monoclinic ZrO2 (P21/c), C on O's site next to C on O's site, charge -2, on the O site with 4 Zr at 2.15 to 2.27 Å and the O site with 3 Zr at 2.05 to 2.16 Å; DFT-r2SCAN (remark: such values missed their lab check, which had only other elements); initial-state Zr 3d core-level binding-energy shift relative to the perfect crystal (single atom 2.0 Å from the defect center, lower value of the 2 inequivalent sites at that distance): -1.65 eV; initial-state Zr 3d core-level shift (CLS, binding-energy scale) from pristine bulk for one atom in the shell 2.0 Å from the defect center, higher in value of the shell's 2 site classes: -1.35 eV; Zr 3d binding energy shift relative to defect-free bulk in the initial-state approximation (single atom 2.4 Å from the defect centre): -0.60 eV; Zr 3d binding energy shift relative to defect-free bulk in the initial-state approximation (single atom 2.9 Å from the defect centre): -0.80 eV; Zr 3d binding energy shift relative to defect-free bulk in the initial-state approximation (single atom 3.0 Å from the defect centre): -0.45 eV
HfZrO<sub>4</sub> (Pc, #7), Si substitutional on Hf, polar o-phase, (001) planes stacked Hf/Zr/Hf/Zr, q = 0; DFT-r2SCAN (remark: such values missed their lab check, which had only other elements); Zr 3d binding energy shift relative to defect-free bulk in the initial-state approximation (single atom 3.4 Å from the defect centre): 0.28 eV; Hf 4f binding energy shift relative to defect-free bulk in the initial-state approximation (single atom 3.4 Å from the defect centre): 0.15 eV; initial-state Zr 3d core-level binding-energy shift relative to the perfect crystal (single atom 3.5 Å from the defect center, lower value of the 2 inequivalent sites at that distance): -0.03 eV; initial-state Zr 3d core-level shift (CLS, binding-energy scale) from pristine bulk for one atom in the shell 3.5 Å from the defect center, higher in value of the shell's 2 site classes: 0.21 eV; initial-state Zr 3d core-level binding-energy shift relative to the perfect crystal (single atom 3.9 Å from the defect center, lower value of the 2 inequivalent sites at that distance): -0.34 eV; initial-state Zr 3d core-level shift (CLS, binding-energy scale) from pristine bulk for one atom in the shell 3.9 Å from the defect center, higher in value of the shell's 2 site classes: -0.20 eV